Calculated properties

HfO2 in Pca21, F on O's site next to La on Hf's site | HSE06 | metastable trap level E_t − E_v (0/-1): 5.60 eV | metastable trap depth E_c − E_t (0/-1): 0.48 eV | metastable trap level E_t − E_v (-1/-2): 5.46 eV | metastable trap depth E_c − E_t (-1/-2): 0.63 eV
InGaZnO4 (IGZO) in P2/m, #10, nitrogen–nitrogen defect pair (N_O–N_O), an ordered alloy | HSE06 (remark: another spin is within 0.1 eV) | total magnetic moment in charge state +2: 2 μB
hexagonal gallium(III) nitride, sulfur–tin defect pair (S_N–Sn_Ga) | HSE06 | total magnetic moment in charge state +2: 0 μB | total magnetic moment in charge state +1: 1 μB
C4H6N7NaO2 in P2_1/c, #14, hydrogen vacancy, site 4e at 0.49 0.59 0.25 | r²SCAN+rVV10 with HSE06 band edges | number of unpaired electrons in the +1 charge state: 0.00 | number of unpaired electrons in the 0 charge state: 1 | number of unpaired electrons in the -1 charge state: 0.00
GaAlO3 in Pna21, (100) surface, ending in 2 O (out of Ga2Al2O3) over Ga2Al2O (out of Ga2Al2O3) and 6 O | r2SCAN | surface formation energy: 1.7 J m⁻²
IrCaGe3 in I4mm, #107, (001) surface, terminated by half a layer of Ca over Ge | r2SCAN | work function Φ: 3.3 eV
scheelite-type CaMoO4 in I41/a, O vacancy | HSE06 (remark: further charges may be stable) | trap level E_t − E_v (+2/+1): 2.46 eV | trap depth E_c − E_t (+2/+1): 2.60 eV | trap level E_t − E_v (+1/0): 3.72 eV | trap depth E_c − E_t (+1/0): 1.34 eV
GaIn2Mg3Ca3 in P-62m, #189, (0001) surface, terminated by Ca3Ga over Mg3In2 | r2SCAN | work function Φ: 2.9 eV